DFT (r2SCAN) gives cubic PdSe2 a frequency of the lowest Γ-point optical mode (negative values denote imaginary frequencies) of 72.12 1/cm.